Simulation summary

compound, case, method, remark, result
non-crystalline In–Ga–Zn oxide with [In]:[Ga]:[Zn] = 3:1:2, "Zn atom (bonded to 4 O; 3.32 Å from the defect) at an O vacancy with one H 2.1 Å away (charge -1; as H on metal; the missing O was bonded to 3 In; the metals nearest to the vacant site are In at 1.8 Å, In at 2.1 Å, In at 2.5 Å, In at 3.7 Å and In at 3.7 Å)", r²SCAN, "not checked against measurements; a learned potential made the glass; the structure isn't a minimum in HSE06; it may ionize in a larger cell; metals trap two of the electrons, and in HSE06 such forms are almost never as stable as charge +1; without the cell's charged background, about 0.2 eV higher per unit of positive charge; with the core hole its sign may differ", "initial-state zinc 1s core-electron binding energy minus its mean value in the film without defects 0.48 eV; Zn 1s binding energy shift in the initial-state approximation, relative to the same atom without the defect 0.12 eV"
glassy In2O3, "one He atom, at one cell's lowest site, centred 2.6 Å from the nearest atom of the undisturbed glass, closest contact He to O 2.62 Å, at rest", r2SCAN+rVV10, a learned potential made the glass, net charge on the He atom by Bader partitioning -0.03 e; maximum host-atom displacement 0.04 angstrom; deformation energy of the glass 0.01 eV
an uncharged 180° domain wall in a CuInP2S6-type monolayer of CuGaP2Se6, "started between two rows of mobile ions, two walls per 2 cells", LDA, "not checked against measurements; the wall may be at a saddle, and functionals differ widely", domain wall energy (negative if stripe domains are favored) -6.13 meV/Å; maximum polar displacement between domain walls normalized to the single-domain value 1.03
gaseous BCl3(SMe2), name: trichloro(dimethyl sulfide)boron, binary-encounter-Bethe (BEB) theory on G0W0 levels//ωB97X-D3(BJ), this method missed its lab check, maximum total ionisation cross section by electron impact 22.3 Å²